Co6PdPt3Ni4 in P1 by PET-OMat-S (machine-learned potential) → bulk modulus 166 GPa